First-principles data

## oxygen vacancy near the a-SiO<sub>2</sub>/a-InGaZnO<sub>4</sub> interface (model 2), site in the amorphous SiO<sub>2</sub> film, 3.0 Å off interface 2, CN = 2 (Si)
r²SCAN results
remark: one site in one model; one charge is only metastable; a nearby site is lower; a lower state of another sort isn't counted; the same calculation in HSE06 missed its lab check
thermodynamic transition level ε(+2/0) relative to the valence band maximum of amorphous InGaZnO<sub>4</sub>: 1.92 eV